According to r2SCAN, BiTaO4 (space group C2221) has a ΔEf of -2.24 eV per atom. According to r2SCAN+rVV10, LaAsS (space group Pnma, no. 62) has a ΔEf of -1.93 eV per atom. At the r2SCAN level, defect chalcopyrite mercury indium selenide shows a ΔEf of -0.60 eV per atom. According to r2SCAN, SnNiLa (space group Pnma, no. 62) has a ΔEf of -0.65 eV per atom. According to r2SCAN, Al₂CuIr (space group Cmme, no. 67) has a ΔEf of -0.72 eV per atom. At the r2SCAN level, BaSrO2 (space group R-3m) shows a ΔEf of -2.85 eV per atom. According to optB86b-vdW, antimony selenide bromide (space group Pnma, no. 62) has a ΔEf of -0.45 eV per atom. According to r2SCAN, Ti2NbSi (space group I-4) has a ΔEf of -0.54 eV per atom. At the r2SCAN+rVV10 level, IrTl₂LiCl₆ (space group P3̄m1, no. 164) shows a ΔEf of -1.25 eV per atom. According to r2SCAN, Cu2PdGe (space group Pmmn) has a ΔEf of -0.15 eV per atom. According to r2SCAN+rVV10, CuRbBr₂ (space group P4₂/m, no. 84) has a ΔEf of -1.13 eV per atom. According to r2SCAN+rVV10, NbSnSb (space group Fmmm) has a ΔEf of -0.24 eV per atom. According to r2SCAN, Sr3Cu3Zn (space group R3m) has a ΔEf of -0.10 eV per atom. In the lab, BiNa (P4/mmm) shows a formation enthalpy of -15.6 kcal/mol (298 K). At the r2SCAN level, CuAu-type BiNa shows a ΔEf of -0.39 eV per atom. According to HSE06, Ca3GeN3 (space group R-3) has a ΔEf of -0.81 eV per atom. According to PBEsol, Cu₂Li₃P₂ (space group P4̄m2, no. 115) has a ΔEf of -0.47 eV per atom.